We ran r²SCAN+DMFT at 600 K with a fixed double counting, paramagnetic on Ba7Mo4Tc4O24 (space group P-43m) (double counting: fixed, bands: r2scan, kelvin: 600) and found that its paramagnet's gap by DMFT is 0.0 eV, its paramagnet's largest lasting local moment along one axis by DMFT is 1.23 μB and its largest instantaneous local moment along one axis by DMFT is 2.00 μB. When Ti<sub>8</sub>Co<sub>2</sub>CuC<sub>8</sub> (titanium cobalt copper carbide) (space group #67) is calculated with PBEsol+DMFT at 600 K with a fixed double counting, paramagnetic, the paramagnet's gap by DMFT is 0.0 eV, the mass enhancement by DMFT is 2.03, the electronic heat capacity coefficient γ by DMFT, per formula unit is 66.7 mJ/(mol K²), the largest instantaneous local moment along one axis by DMFT is 1.59 μB and the paramagnet's largest lasting local moment along one axis by DMFT is 0.80 μB. When Y<sub>2</sub>CdTi<sub>2</sub>S<sub>7</sub> (yttrium cadmium titanium sulfide) (space group #12) (double counting: fixed, bands: pbesol, kelvin: 600) is calculated with PBEsol+DMFT at 600 K with a fixed double counting, paramagnetic, the paramagnet's gap by DMFT is 0.0 eV, the mass enhancement by DMFT is 1.42, the electronic heat capacity coefficient γ by DMFT, per formula unit is 16.2 mJ/(mol K²), the paramagnet's largest lasting local moment along one axis by DMFT is 0.35 μB and the largest instantaneous local moment along one axis by DMFT is 1.54 μB. We ran PBEsol+DMFT at 600 K with a fixed double counting, paramagnetic on FePd2Se2 (space group Ibam) (double counting: fixed, bands: pbesol, kelvin: 600) and found that its paramagnet's gap by DMFT is 0.0 eV, its mass enhancement by DMFT is 1.75, its electronic heat capacity coefficient γ by DMFT, per formula unit is 9.9 mJ/(mol K²), its paramagnet's largest lasting local moment along one axis by DMFT is 0.71 μB and its largest instantaneous local moment along one axis by DMFT is 1.94 μB. When intermetallic NiPd (space group #187) is calculated with PBEsol+DMFT at 600 K with a fixed double counting, paramagnetic, the paramagnet's gap by DMFT is 0.0 eV, the mass enhancement by DMFT is 2.47, the electronic heat capacity coefficient γ by DMFT, per formula unit is 49.8 mJ/(mol K²), the largest instantaneous local moment along one axis by DMFT is 1.06 μB and the paramagnet's largest lasting local moment along one axis by DMFT is 0.61 μB. When Co<sub>3</sub>Si (cobalt silicide) (space group #63) (double counting: fixed, bands: pbesol, kelvin: 600) is calculated with PBEsol+DMFT at 600 K with a fixed double counting, paramagnetic, the paramagnet's gap by DMFT is 0.0 eV, the mass enhancement by DMFT is 1.93, the electronic heat capacity coefficient γ by DMFT, per formula unit is 44.0 mJ/(mol K²), the paramagnet's largest lasting local moment along one axis by DMFT is 0.79 μB and the largest instantaneous local moment along one axis by DMFT is 1.58 μB. Experiment gives Co3Si (phase not stated) a band gap of 0 eV (metallic, no gap). We ran PBEsol+DMFT at 600 K with a fixed double counting, paramagnetic on intermetallic Sc<sub>2</sub>MnCo<sub>3</sub> (space group #194) (double counting: fixed, bands: pbesol, kelvin: 600) and found that its paramagnet's gap by DMFT is 0.0 eV, its mass enhancement by DMFT is 2.19, its electronic heat capacity coefficient γ by DMFT, per formula unit is 51.5 mJ/(mol K²), its paramagnet's largest lasting local moment along one axis by DMFT is 1.70 μB and its largest instantaneous local moment along one axis by DMFT is 2.56 μB. When MnN2 (space group P-4m2) (double counting: following, bands: pbesol, kelvin: 600) is calculated with PBEsol+DMFT at 600 K, paramagnetic, the paramagnet's gap by DMFT is 0.0 eV, the mass enhancement by DMFT is 1.20, the electronic heat capacity coefficient γ by DMFT, per formula unit is 4.2 mJ/(mol K²), the paramagnet's largest lasting local moment along one axis by DMFT is 0.20 μB and the largest instantaneous local moment along one axis by DMFT is 1.84 μB. We ran r²SCAN+DMFT at 600 K with a fixed double counting, paramagnetic on W<sub>2</sub>MnB<sub>2</sub> (tungsten manganese boride) (space group #127) (double counting: fixed, bands: r2scan, kelvin: 600) and found that its paramagnet's gap by DMFT is 0.0 eV, its lasting local moment by DMFT is 1.63 μB and its instantaneous local moment by DMFT is 2.35 μB. We ran r²SCAN+DMFT at 600 K with a fixed double counting, paramagnetic on Ba<sub>2</sub>CoCu<sub>2</sub>N<sub>2</sub> (barium cobalt copper nitride) (space group #64) (double counting: fixed, bands: r2scan, kelvin: 600) and found that its paramagnet's gap by DMFT is 0.0 eV. When TaFeRuSi (tantalum iron ruthenium silicide) (space group #216) (double counting: fixed, bands: r2scan, kelvin: 600) is calculated with r²SCAN+DMFT at 600 K with a fixed double counting, paramagnetic, the paramagnet's gap by DMFT is 0.0 eV, the paramagnet's largest lasting local moment along one axis by DMFT is 0.92 μB and the largest instantaneous local moment along one axis by DMFT is 1.79 μB. When Tm5ZrMnCo9Si2 (space group P63mc) is calculated with PBEsol+DMFT at 600 K with a fixed double counting, paramagnetic (remark: 4f levels left out; 4f moments left out), the paramagnet's gap by DMFT is 0.0 eV, the instantaneous local moment by DMFT is 3.07 μB and the lasting local moment by DMFT is 2.59 μB. When Y2NiIr (space group P21/m) is calculated with r²SCAN+DMFT at 600 K with a fixed double counting, paramagnetic, the paramagnet's gap by DMFT is 0.0 eV, the mass enhancement by DMFT is 1.06, the electronic heat capacity coefficient γ by DMFT, per formula unit is 5.5 mJ/(mol K²), the largest instantaneous local moment along one axis by DMFT is 0.97 μB and the paramagnet's largest lasting local moment along one axis by DMFT is 0.04 μB. When Nb<sub>3</sub>Mn<sub>3</sub>GeSiB (space group #174) (double counting: fixed, bands: pbesol, kelvin: 600) is calculated with PBEsol+DMFT at 600 K with a fixed double counting, paramagnetic, the paramagnet's gap by DMFT is 0.0 eV, the mass enhancement by DMFT is 2.21, the electronic heat capacity coefficient γ by DMFT, per formula unit is 34.4 mJ/(mol K²), the paramagnet's largest lasting local moment along one axis by DMFT is 1.02 μB and the largest instantaneous local moment along one axis by DMFT is 2.28 μB. When intermetallic Co<sub>3</sub>Pt<sub>2</sub>Cu<sub>3</sub> (space group #99) (double counting: fixed, bands: r2scan, kelvin: 600) is calculated with r²SCAN+DMFT at 600 K with a fixed double counting, paramagnetic, the paramagnet's gap by DMFT is 0.0 eV, the paramagnet's largest lasting local moment along one axis by DMFT is 0.96 μB and the largest instantaneous local moment along one axis by DMFT is 1.64 μB. When Ti<sub>4</sub>Mn<sub>2</sub>O (titanium manganese oxide) (space group #227) (j: 0.95, double counting: fixed, bands: pbesol, kelvin: 600) is calculated with PBEsol+DMFT at 600 K with J = 0.95 eV and a fixed double counting, paramagnetic, the paramagnet's gap by DMFT is 0.0 eV, the mass enhancement by DMFT is 1.75, the electronic heat capacity coefficient γ by DMFT, per formula unit is 19.2 mJ/(mol K²), the paramagnet's largest lasting local moment along one axis by DMFT is 1.14 μB and the largest instantaneous local moment along one axis by DMFT is 2.55 μB. We ran r²SCAN+DMFT at 600 K with U = 5.3 eV, no U on the anions and a fixed double counting, paramagnetic on Ti<sub>11</sub>MnO<sub>4</sub> (titanium manganese oxide) (space group #194) (u: 5.3, double counting: fixed, bands: r2scan, kelvin: 600) and found that its paramagnet's gap by DMFT is 0.0 eV, its paramagnet's largest lasting local moment along one axis by DMFT is 2.02 μB and its largest instantaneous local moment along one axis by DMFT is 2.78 μB. When TiW<sub>3</sub>N<sub>4</sub> (titanium tungsten nitride) (space group #221) is calculated with PBEsol+DMFT at 600 K with a fixed double counting, paramagnetic, the paramagnet's gap by DMFT is 0.0 eV, the mass enhancement by DMFT is 1.03, the electronic heat capacity coefficient γ by DMFT, per formula unit is 12.2 mJ/(mol K²), the largest instantaneous local moment along one axis by DMFT is 1.49 μB and the paramagnet's largest lasting local moment along one axis by DMFT is 0.11 μB. We ran r²SCAN+DMFT at 600 K with a fixed double counting, paramagnetic on CoTiN (cobalt titanium nitride) (space group #129) (double counting: fixed, bands: r2scan, kelvin: 600) and found that its paramagnet's gap by DMFT is 0.0 eV. When Ti4MnC3 (space group P6_3/mmc) (double counting: fixed, bands: r2scan, kelvin: 600) is calculated with r²SCAN+DMFT at 600 K with a fixed double counting, paramagnetic, the paramagnet's gap by DMFT is 0.0 eV, the lasting local moment by DMFT is 3.26 μB and the instantaneous local moment by DMFT is 3.51 μB. When intermetallic YTa<sub>3</sub>V<sub>2</sub>Fe<sub>12</sub> (space group #119) (u: 6.6, double counting: fixed, bands: pbesol, kelvin: 600) is calculated with PBEsol+DMFT at 600 K with U = 6.6 eV and a fixed double counting, paramagnetic, the paramagnet's gap by DMFT is 0.0 eV, the mass enhancement by DMFT is 2.30, the electronic heat capacity coefficient γ by DMFT, per formula unit is 179.9 mJ/(mol K²), the paramagnet's largest lasting local moment along one axis by DMFT is 1.17 μB and the largest instantaneous local moment along one axis by DMFT is 2.27 μB. We ran r²SCAN+DMFT at 600 K with a fixed double counting, paramagnetic on intermetallic Ti<sub>5</sub>Mn<sub>2</sub>Pd<sub>3</sub> (space group #166) (double counting: fixed, bands: r2scan, kelvin: 600) and found that its paramagnet's gap by DMFT is 0.0 eV, its mass enhancement by DMFT is 1.20, its paramagnet's largest lasting local moment along one axis by DMFT is 0.18 μB and its largest instantaneous local moment along one axis by DMFT is 1.85 μB. We ran r²SCAN+DMFT at 600 K with a fixed double counting, paramagnetic on intermetallic Fe<sub>13</sub>Co<sub>2</sub>Rh<sub>5</sub> (space group #139) (double counting: fixed, bands: r2scan, kelvin: 600) and found that its paramagnet's gap by DMFT is 0.0 eV, its paramagnet's largest lasting local moment along one axis by DMFT is 2.52 μB and its largest instantaneous local moment along one axis by DMFT is 2.76 μB. We ran PBEsol+DMFT at 600 K with a fixed double counting, paramagnetic on NiTi<sub>7</sub>N<sub>8</sub> (nickel titanium nitride) (space group #225) (double counting: fixed, bands: pbesol, kelvin: 600) and found that its paramagnet's gap by DMFT is 0.0 eV, its mass enhancement by DMFT is 2.32, its electronic heat capacity coefficient γ by DMFT, per formula unit is 85.5 mJ/(mol K²), its paramagnet's largest lasting local moment along one axis by DMFT is 1.19 μB and its largest instantaneous local moment along one axis by DMFT is 1.43 μB. We ran r²SCAN+DMFT at 600 K with a fixed double counting, paramagnetic on Zr4CoPd4Pb4 (space group P-42m) (double counting: fixed, bands: r2scan, kelvin: 600) and found that its paramagnet's gap by DMFT is 0.0 eV, its mass enhancement by DMFT is 1.26, its electronic heat capacity coefficient γ by DMFT, per formula unit is 29.1 mJ/(mol K²), its paramagnet's largest lasting local moment along one axis by DMFT is 0.44 μB and its largest instantaneous local moment along one axis by DMFT is 1.45 μB. When CaMn<sub>4</sub>C<sub>3</sub> (calcium manganese carbide) (space group #123) (double counting: fixed, bands: pbesol, kelvin: 600) is calculated with PBEsol+DMFT at 600 K with a fixed double counting, paramagnetic, the paramagnet's gap by DMFT is 0.0 eV, the mass enhancement by DMFT is 1.57, the electronic heat capacity coefficient γ by DMFT, per formula unit is 20.7 mJ/(mol K²), the paramagnet's largest lasting local moment along one axis by DMFT is 0.46 μB and the largest instantaneous local moment along one axis by DMFT is 1.97 μB. When NaNi<sub>4</sub>O<sub>8</sub> (sodium nickel oxide) (space group #12) (double counting: following, bands: r2scan, kelvin: 600) is calculated with r²SCAN+DMFT at 600 K, paramagnetic, the paramagnet's gap by DMFT is 0.0 eV, the mass enhancement by DMFT is 1.39, the electronic heat capacity coefficient γ by DMFT, per formula unit is 26.6 mJ/(mol K²), the paramagnet's largest lasting local moment along one axis by DMFT is 0.22 μB and the largest instantaneous local moment along one axis by DMFT is 1.20 μB. We ran r²SCAN+DMFT at 600 K, paramagnetic on MgMnN2 (space group I-42d) (double counting: following, bands: r2scan, kelvin: 600) and found that its paramagnet's gap by DMFT is 0.0 eV, its lasting local moment by DMFT is 1.65 μB and its instantaneous local moment by DMFT is 2.44 μB. We ran r²SCAN+DMFT at 600 K with a fixed double counting, paramagnetic on TiCr3Al2 (space group P-3m1) (double counting: fixed, bands: r2scan, kelvin: 600) and found that its paramagnet's gap by DMFT is 0.0 eV, its lasting local moment by DMFT is 2.33 μB and its instantaneous local moment by DMFT is 2.93 μB. We ran PBEsol+DMFT at 600 K with a fixed double counting, paramagnetic on Ca<sub>3</sub>Fe<sub>3</sub>As<sub>5</sub>P (space group #2) (double counting: fixed, bands: pbesol, kelvin: 600) and found that its paramagnet's gap by DMFT is 0.0 eV, its mass enhancement by DMFT is 2.08, its electronic heat capacity coefficient γ by DMFT, per formula unit is 34.0 mJ/(mol K²), its paramagnet's largest lasting local moment along one axis by DMFT is 1.02 μB and its largest instantaneous local moment along one axis by DMFT is 2.07 μB. When Na2La2TiV3O12 (space group R32) (double counting: following, bands: r2scan, kelvin: 600) is calculated with r²SCAN+DMFT at 600 K, paramagnetic, the paramagnet's gap by DMFT is 0.0 eV and the largest instantaneous local moment along one axis by DMFT is 1.55 μB. When Mn3Pd (space group P4/mmm) is calculated with PBEsol+DMFT at 600 K with a fixed double counting, paramagnetic, the paramagnet's gap by DMFT is 0.0 eV, the largest instantaneous local moment along one axis by DMFT is 3.86 μB and the paramagnet's largest lasting local moment along one axis by DMFT is 3.70 μB.